First-principles data

Formula & Space group & Method & Enthalpy of formation [eV/atom] \\
\hline
CsCuHfTeSe$_{2}$ & P2$_{1}$/m, #11 & r²SCAN+rVV10 & -1.18 \\
GdRuB2 & Pnma & DFT (r2SCAN) & -0.59 \\
C$_{4}$H$_{8}$Br$_{4}$Si & P-42$_{1}$c, #114 & r²SCAN+rVV10 & -0.14 \\
Zr$_{2}$Ru$_{5}$InSi$_{2}$ & P4/mbm, #127 & DFT (r2SCAN) & -0.68 \\
YCo$_{2}$CP & Cmcm, #63 & DFT (r2SCAN) & -0.64 \\
CaRu$_{2}$Zn$_{2}$B & P4/mmm, #123 & DFT (r2SCAN) & -0.27 \\
TiNbAuGa & Pmmm, #47 & DFT (r2SCAN) & -0.39 \\
AcAgOS & P4/nmm, #129 & DFT (r2SCAN) & -2.22 \\
Rh$_{3}$Al & P6$_{3}$/mmc, #194 & DFT (r2SCAN) & -0.50 \\
ZnFeGeO$_{4}$ & P4$_{1}$22, #91 & r²SCAN+U & -1.75 \\
Mg$_{6}$Pt$_{2}$Ga & Immm, #71 & DFT (r2SCAN) & -0.52 \\
Mg5Ir2AgIn2 & P4/mbm & DFT (r2SCAN) & -0.24 \\
Tl$_{2}$HfBr$_{4}$F$_{2}$ & C2/m, #12 & r²SCAN+rVV10 & -1.96 \\
C$_{8}$H$_{8}$N$_{2}$Na$_{2}$O$_{14}$U & P-1, #2 & r²SCAN+U & -1.26 \\
Y2Pt5Au & Pbam & DFT (r2SCAN) & -1.03 \\
SrCa2PuSe4 & P2/m & r²SCAN+rVV10 & -2.20 \\
LiMnInI$_{4}$ & P2$_{1}$/m, #11 & r²SCAN+U+rVV10 & -0.83 \\
Zr$_{3}$O & R32, #155 & DFT (r2SCAN) & -1.52 \\
RbMgScO$_{3}$ & Cmcm, #63 & DFT (r2SCAN) & -2.91 \\
HfNi$_{9}$Ge$_{2}$ & P4/mmm, #123 & DFT (r2SCAN) & -0.31 \\
Na$_{2}$LiHgBr$_{5}$ & Cmc2$_{1}$, #36 & r²SCAN+rVV10 & -1.32 \\
Y$_{2}$Mn$_{2}$Cu$_{15}$ & R-3m, #166 & DFT (r2SCAN) & -0.12 \\
LaScAg$_{2}$Sn$_{2}$ & P3m1, #156 & DFT (r2SCAN) & -0.60 \\
Ti3Ni3PdAs4 & Pm & DFT (r2SCAN) & -0.74 \\
Bi$_{2}$CuIrO$_{6}$ & P2$_{1}$/c, #14 & DFT (r2SCAN) & -1.00 \\
Cs$_{2}$HgPtCl$_{6}$ & I4/mmm, #139 & r²SCAN+rVV10 & -1.44 \\
LiWF$_{5}$ & C2/c, #15 & r²SCAN+U & -2.85 \\
AcInSn$_{2}$Br$_{8}$ & P-1, #2 & r²SCAN+rVV10 & -1.24 \\
LuMo$_{6}$S$_{8}$ & R-3, #148 & DFT (r2SCAN) & -1.03 \\
Ba$_{2}$CaPd & Pnna, #52 & DFT (r2SCAN) & -0.36 \\
SrLa$_{2}$MgCo & P4/mmm, #123 & DFT (r2SCAN) & 0.03 \\
NaTi$_{3}$F$_{10}$ & Fdd2, #43 & r²SCAN+U & -3.60 \\